{"compound": "Br-atom loss on electron ionization of gaseous BiBr2 (products: BiBr⁺ + Br + 2 e⁻)", "method": "PBE0-D3(BJ)//ωB97X-D3(BJ)", "remark": "not checked against measurements", "thermochemical threshold at 0 K [eV]": 10.38}
{"compound": "dissociative electron attachment to gas-phase AsH2(SiH3) yielding AsH(SiH3)⁻ + H", "method": "PBE0-D3(BJ)//ωB97X-D3(BJ)", "remark": "not checked against measurements", "thermochemical threshold at 0 K [eV]": 1.31}
{"compound": "the gas-phase dissociative electron attachment e⁻ + TiCp(NMe2)3 → Ti(NMe2)3⁻ + Cp", "method": "ωB97M-V//ωB97X-D3(BJ)", "remark": "not checked against measurements; a ground state's spin is unsure", "thermochemical threshold at 0 K [eV]": 3.23}
{"compound": "the gas-phase ion-pair formation e⁻ + ZrCl2(OMe) → ZrCl2⁻ + OCH3⁺ (rearranged) + e⁻", "method": "B2GP-PLYP-D3(BJ)//ωB97X-D3(BJ)", "remark": "not checked against measurements", "thermochemical threshold at 0 K [eV]": 11.06}
{"compound": "fragmentation of a free SeO molecule into atomic selenium and the O⁻ anion upon electron capture", "method": "r2SCAN-D4//ωB97X-D3(BJ)", "remark": "not checked against measurements", "thermochemical threshold at 0 K [eV]": 3.17}
{"compound": "the gas-phase dissociative electron attachment e⁻ + RhF2Cl → RhF2 + Cl⁻", "method": "B2GP-PLYP-D3(BJ)//ωB97X-D3(BJ)", "remark": "not checked against measurements", "thermochemical threshold at 0 K [eV]": -1.53}
{"compound": "the gas-phase dissociative ionization e⁻ + WSF → WS⁺ + F + 2 e⁻", "method": "CCSD(T)//ωB97X-D3(BJ)", "remark": "not checked against measurements", "thermochemical threshold at 0 K [eV]": 13.43}
{"compound": "the gas-phase dissociative electron attachment e⁻ + SiMe(SiH3) → Si(SiH3) + CH3⁻", "method": "r2SCAN-D4//ωB97X-D3(BJ)", "remark": "not checked against measurements", "thermochemical threshold at 0 K [eV]": 2.95}
{"compound": "gas-phase dissociative electron attachment e⁻ + MoCl2(OMe) → MoCl(OMe)⁻ + Cl", "method": "PBE0-D3(BJ)//ωB97X-D3(BJ)", "remark": "not checked against measurements", "thermochemical threshold at 0 K [eV]": 2.75}
{"compound": "the gas-phase ion-pair formation e⁻ + Ta(SH) → Ta⁺ + SH⁻ + e⁻", "method": "ωB97M-V//ωB97X-D3(BJ)", "remark": "not checked against measurements; a ground state's spin is unsure; an atom's spin-orbit lowering may be too small", "thermochemical threshold at 0 K [eV]": 8.64}
{"compound": "gas-phase dissociative electron attachment e⁻ + CuCl(C2Me2) → Cu(C2Me2)⁻ (as loosely held pieces) + Cl", "system": "C2Me2: 2-butyne", "method": "r2SCAN-D4//ωB97X-D3(BJ)", "remark": "not checked against measurements", "thermochemical threshold at 0 K [eV]": 4.49}
{"compound": "gas-phase ion-pair formation e⁻ + Hguan → CH3CHNC(N(CH3)2)NHCH(CH3)2⁺ + CH3⁻ + e⁻", "system": "parent molecule: N,N'-diisopropyl-N'',N''-dimethylguanidine", "method": "B2GP-PLYP-D3(BJ)//ωB97X-D3(BJ)", "remark": "not checked against measurements", "thermochemical threshold at 0 K [eV]": 7.77}
{"compound": "the gas-phase dissociative electron attachment e⁻ + RhHCl → RhCl⁻ + H", "method": "r2SCAN-D4//ωB97X-D3(BJ)", "remark": "not checked against measurements", "thermochemical threshold at 0 K [eV]": 1.03}
{"compound": "reaction IrOBr(g) + e⁻ → IrBr(g) + O⁻(g)", "method": "PBE0-D3(BJ)//ωB97X-D3(BJ)", "remark": "not checked against measurements", "thermochemical threshold at 0 K [eV]": 3.60}
{"compound": "the gas-phase dissociative ionization e⁻ + Ru(CNMe) → Ru⁺ + CNMe + 2 e⁻", "system": "CNMe: methyl isocyanide", "method": "ωB97M-V//ωB97X-D3(BJ)", "remark": "not checked against measurements; unsure, as CCSD(T) disagrees; an atom's spin-orbit lowering may be too small", "thermochemical threshold at 0 K [eV]": 8.62}
{"compound": "gas-phase dissociative electron attachment e⁻ + ZnMe(hmds) → ZnMe + hmds⁻", "system": "hmds: bis(trimethylsilyl)amido", "method": "PBE0-D3(BJ)//ωB97X-D3(BJ)", "remark": "not checked against measurements", "thermochemical threshold at 0 K [eV]": 1.48}